* HfN₇TiZr₅ (No. 8), C_N (site 6 of 7), 1 in 21: DFT-PBEsol D(E) averaged from about 0.4 eV below to about 0.4 eV above EF 0.329 states/eV per atom
* Ag₂GeSiSr (No. 107), As_Si, 1 in 5: DFT-r2SCAN D(E) averaged from about 0.4 eV below to about 0.4 eV above EF 0.281 states/eV per atom